crystal; symmetry; case; functional; result
Hf5O6Zr; P-6; +3% shear strain between [1-100] and [0001]; DFT-r2SCAN; "average nearest-neighbor distance 2.150 Å; shortest Zr–neighbor distance in the first coordination shell 2.232 Å; longest Zr–X distance (X = first-shell neighbor) 2.297 Å"
Ag4CaSr5Zn2; C2/m; -; mBEEF; D(E) averaged from about 0.4 eV below to about 0.4 eV above E_F 0.754 states/eV per atom